First-principles data

| Formula | Space group | Case | Functional | Electron work function [eV] |
|---|---|---|---|---|
| W11Al4 | P-1 | (010) facet | r2SCAN meta-GGA | 3.97 |
| CaNi2Si2 | I4/mmm | (102) surface, no spin | r2SCAN meta-GGA | 3.48 |
| NiAs-type CoSb | P63/mmc | (10-12) surface | r2SCAN+rVV10 | 4.65 |
| Ta3W2 | I4/mmm | (105) facet | r2SCAN meta-GGA | 4.87 |
| SrAu2In2 | Pnma | (302) facet | r2SCAN meta-GGA | 3.75 |
| ScTi2N3 | P-3m1 | (01-14) surface | r2SCAN meta-GGA | 2.57 |
| Ta4W3 | I4/mmm | (107) facet | r2SCAN meta-GGA | 4.87 |
| A15 Mo3Sn | - | (211) facet | r2SCAN+rVV10 | 4.39 |
| SrAu2Ga2 | P4/nmm | (112) facet | r2SCAN meta-GGA | 3.60 |
| Tb2Pd5Ge2 | P4/mmm | (102) facet | r2SCAN meta-GGA | 4.19 |
| CaSmGa | P63/mmc | (10-12) facet | r2SCAN meta-GGA | 3.09 |
| MgPd5Sb | P4/mmm | (112) surface | r2SCAN meta-GGA | 4.69 |
| Ca3EuO4 | R-3m | (01-18) facet | r2SCAN+rVV10 | 2.17 |
| BaAl2Si2 | I4/mmm | (001) facet | r2SCAN meta-GGA | 1.57 |
| YZrMn4Ge4 | P4/mmm | (001) surface | r2SCAN meta-GGA | 3.05 |
| TaMn | Pm-3m | (110) facet, no spin | DFT (PBEsol) | 4.72 |
| Zr5Al3C | P63/mcm | (11-22) facet | r2SCAN meta-GGA | 3.62 |
| CuPtAsSe2 | Cmc21 | (150) facet | r2SCAN meta-GGA | 5.22 |
| Pd2B | Pnnm | (120) facet | RPBE | 4.81 |
| Pd3Au2Bi | P-3m1 | (11-20) facet | r2SCAN meta-GGA | 4.75 |
| Ti2NbSi | Cmcm | (021) facet | r2SCAN meta-GGA | 3.96 |
| Ba8Ta7O24 | P-3m1 | (0001) surface | r2SCAN meta-GGA | 1.51 |
| ScHfOs2 | Fm-3m | (310) facet | r2SCAN meta-GGA | 3.73 |
| HfZr4TiSi4 | P4/m | (111) surface | r2SCAN meta-GGA | 4.10 |
| C15 Laves phase CeIr2 | - | (111) facet | r2SCAN meta-GGA | 3.08 |
| Ti3Ta2C4 | C2/m | (001) facet | r2SCAN meta-GGA | 3.76 |
| Nb6ReAu | Pm-3 | (111) facet | r2SCAN meta-GGA | 3.82 |
| LaPdSb2 | P4/nmm | (101) facet | r2SCAN meta-GGA | 4.42 |
| ScZn2Ge | P4/mmm | (110) facet | r2SCAN+rVV10 | 4.04 |
| HfBe5 | P6/mmm | (30-31) facet | r2SCAN meta-GGA | 4.28 |
| Ti5In2 | C2/m | (401) facet | r2SCAN meta-GGA | 4.18 |
| Ti3MoAl2 | P-3m1 | (11-20) surface | r2SCAN meta-GGA | 4.56 |